Calculated properties

YSc3O6 in P21/m (element: O) was studied in r2SCAN, initial state alone, where its mean initial-state estimate of the O 1s binding energy equals 526.43 eV and its range of the initial-state estimates of O 1s over the sites equals 0.44 eV.